DFT results

r²SCAN with semicore states predicts that an O atom (bonded to 1 In, 2 Ga and 2 Zn at 2.06 to 2.24 Å) in amorphous In-Ga-Zn-O (In:Ga:Zn = 2:2:1) (pristine structure from quench run 3) (remark: such values missed their lab check; a learned potential made the glass) has a ¹⁷O quadrupole coupling C_Q (eQV_zz/h) of 2.43 MHz.
CCSD(T)//ωB97X-D3(BJ) predicts that dissociative electron attachment to gas-phase Mo(O)H₂ yielding H⁻ and Mo(O)H (remark: not checked against measurements; some of this molecule's thresholds have a large triples correction) has a 0 K thermochemical limit for the reaction of 2.25 eV.